The band of the antisymmetric deformation of NH3 bonded to Al (mixed with the scissor of NH2 bonded to Al; 7 modes per cell) on AlN(0001) surface with 75% of the surface Al sites terminated by NH2 and 25% by NH3 (A_cell = 1.0 nm²) was studied in rev-vdW-DF2 (remark: the slab has an unscreened polarization field), where its harmonic wavenumber (intensity-weighted mean) equals 1606 cm-1.
Within r2SCAN+rVV10, TiCl4 adsorption complex on hydroxylated m-ZrO2(-111) (2.3 terminal OH/nm², 2.3 bridging OH/nm², 2.3 H2O/nm²) (molecular adsorbate, areal density 0.75 nm⁻²) (remark: partly dissociated, with a bond stretched by over 18%; a bond of the surface opens) is found to have a net Bader charge on the adsorbate of -0.32 e and a vacuum level shift on adsorption of 0.74 eV.
Within transition-state theory on r2SCAN+rVV10, the reaction [C5H7O2]* + HfCp(NMe2)3 → NMe2* + [C5H7O2]Hf(C5H5)(NMe2)2* (HfCp(NMe2)3 = (cyclopentadienyl)tris(dimethylamido)hafnium) at a full inhibitor layer of acetylacetone (enol) (bound by Hacac → C5H7O2* + ½ H2; 2.7 per nm²) on bare W(110) slab (1.48 nm² supercell, gas pressure 10 Pa) (remark: not checked against measurements; from a constrained structure, not a true saddle; the final products' energy is unknown; with estimated vibrations) is found to have a log10 of the net rate per site in s⁻¹, ignoring competing reactions (150 °C) of -52.0, a log10 of the net rate per site in s⁻¹, ignoring competing reactions (250 °C) of -43.4 and a log10 of the net rate per site in s⁻¹, ignoring competing reactions (350 °C) of -37.6.
MoO2 adsorbed on Si-terminated t-MoSi2(112) was studied in detailed balance with unit sticking on r2SCAN+rVV10//rev-vdW-DF2 (remark: the same calculation in rev-vdW-DF2 missed its lab check on binding energies), where its log10 of the desorption rate constant in s⁻¹ (200 °C) equals -49.7, its log10 of the desorption rate constant in s⁻¹ (300 °C) equals -37.8 and its log10 of the desorption rate constant in s⁻¹ (400 °C) equals -29.5.
the reaction Ti(N(CH3)2)2Cl2* → Ti(N(CH3)2)Cl2* + N(CH3)2* on Si-terminated C54-TiSi2(111) was studied in RPBE//rev-vdW-DF2 (remark: the reactant is unbound in this method, so this means little), where its activation barrier from the adsorbed reactant equals 0.22 eV.
Bis(ethylcyclopentadienyl)ruthenium adsorbed on a full inhibitor layer of ethanol (bound by EtOH → C2H5O* + ½ H2; 5.9 per nm²), less one molecule per cell, on bare Mo(110) slab (slab cell with a surface area of 1.54 nm²) was studied in r2SCAN+rVV10 (remark: not checked against measurements; the reference layer relaxed to a lower form), where its molecular adsorption energy (negative if bound) equals -0.73 eV.
Within RPBE ΔSCF on r2SCAN+rVV10 geometries, a C atom (bonded to H, 2 C and Hf; one of 5 alike) of intact adsorbed HfCp(NMe2)3 on Cu(111) (clean surface) (areal coverage of 0.67 per square nanometer) (remark: not checked against measurements; a charge-transfer final state, so the main line may lie higher) is found to have a core-level C 1s binding-energy shift (relative to C bonded to H, 2 C and Hf in gaseous HfCp(NMe2)3, after adding the adsorbate-free surface's work function) of 0.07 eV.
an antiparallel bilayer of GaS in AbbA AccA stacking (sites labeled bottom to top, uppercase for anions and lowercase for cations) was studied in rev-vdW-DF2 (remark: not checked against measurements; sensitive to the choice of valence shells), where its energy relative to AbbA BaaB stacking equals 60.91 meV per unit cell and its interlayer spacing between the facing atomic planes equals 3.738 Å.
The reaction Si-O + HF → Si-F + H-O of one molecule with one Si-O bond in amorphous silicon oxycarbide with 9% C and no H (modelled as Si42C10O64) (at one 1.61 Å bond picked as typical, with the attacked Si bonded to 4 O, and the leaving O to 2 Si at an angle of 122° to the bond) was studied in PBE0-D3(BJ) on r2SCAN+rVV10 geometries (remark: the glass is a bond-switching model), where its computed gap of the cell at Γ (before the molecule comes) equals 6.71 eV and its computed gap of the cell at Γ (with the molecule beside it, before it reacts) equals 6.71 eV.
Within LAK on r2SCAN geometries, a Ga atom (bonded to 4 O; 3.17 Å from the defect) at an O vacancy holding two H (charge +2; as one H on metal and a hydroxyl; the missing O was bonded to 2 Ga and 1 Zn; nearest metals Ga at 1.8 Å, Zn at 1.9 Å, Ga at 2.0 Å, Ga at 3.2 Å and Ga at 3.4 Å) in amorphous In-Ga-Zn oxide (In:Ga:Zn = 1:1:4) (remark: such values missed their lab check; a learned potential made the glass) is found to have a quadrupole coupling C_Q of ⁷¹Ga of -8.1 MHz.
InGaZnO4 (R3m) with Ti on 11.1% of the Zn sites (1.4×10²¹ cm⁻³) (crystal with Ga and Zn in separate layers, periodic array of neutral dopants, at the undoped r2SCAN lattice, no spin-orbit coupling) was studied in HSE06 on r2SCAN geometries (remark: this method missed its lab check; the Fermi level is uncertain), where its Fermi level above the valence band edge equals 4.350 eV and its rise of the absorption edge equals 1.366 eV.
the aqueous equilibrium [Ni(H3SiO4)(H2O)5]⁺ ⇌ [Ni(H3SiO4)(OH)(H2O)4] + H⁺ (ligand, in any protonation state: silicate) was studied in ωB97M-V/SMD//B3LYP-D4 with no outer waters and a literature proton hydration energy (remark: this method missed its lab check; the method's mean absolute error on like measurements is 4.1 log units), where its pKa at 25 °C equals 9.2 and its standard Gibbs energy of reaction at 25 °C equals 52.4 kJ/mol.
Within rev-vdW-DF2, decomposition of surface-bound CH3NC(CH3)NCH2 to CH3NC(CH3)NCH* and H* on Ru/Si-terminated CsCl-type RuSi (110) (remark: not checked against measurements) is found to have a reaction energy (each species adsorbed separately) of 0.46 eV.
the aqueous cleavage of the Si-O bond of Si(CH2NH2)(OH)2-OSiH3 (a cluster model of a low-k film or a silane's monolayer) by water (helped by H3PO4) (3 additional explicit H₂O, etchant at 1 mol L⁻¹, associative reaction path) was studied in PBE0-D3(BJ)/SMD//B3LYP-D4 (remark: this method missed its lab check), where its Gibbs energy barrier at 25 °C (largest rise from the reactants or any minimum reached first) equals 57.3 kJ/mol and its log10 of the Eyring rate per bond in s⁻¹ (25 °C, 1 mol/L of etchant) equals 2.8.
Within ωB97X-D3(BJ), the transition state of the gas-phase oxidative addition RhCl(CO) + CH3CH2I → Rh(C2H5)ClI(CO) (triplet path) is found to have a magnitude of the imaginary frequency of 330 cm-1, a Rh-H distance (additional bond between the two reactants) of 1.89 Å, a Rh-H Mayer bond order (additional bond between the two reactants) of 0.21, a total Hirshfeld charge on the first reactant's atoms of -0.06 e and a net spin population on the first reactant's atoms of 1.81.
The O–vacancy complex in Nb (Im-3m, cubic) (O in 5-fold Nb coordination) was studied in r2SCAN+rVV10 on rescaled r2SCAN geometries (remark: not checked against measurements), where its binding energy of interstitial O to the vacancy (positive if they attract, without zero-point energy) equals 0.77 eV and its binding energy of interstitial O to the vacancy (positive if they attract, with zero-point energy from r2SCAN) equals 0.78 eV.